HSE06 run on carbon vacancy near the interface of SiO2 with the two polar faces of 4H-SiC in model 3, interface 1: SiO2 on Si-face 4H-SiC(0001), depth in SiC: 3.8 Å, nearest neighbors of site: 4 Si (remark: one site in one model; this method missed its lab check) finished: E_t − E_v (+2/+1), 4H-SiC = 1.26 eV, E_C − E(+2/+1) for 4H-SiC = 1.87 eV, ε(+2/+1) − E_VBM, a-SiO2 = 3.73 eV, depth of the (+2/+1) defect level below the conduction band edge of amorphous SiO2 = 3.74 eV, E_t − E_v (+1/0), 4H-SiC = 1.41 eV, E_C − E(+1/0) for 4H-SiC = 1.72 eV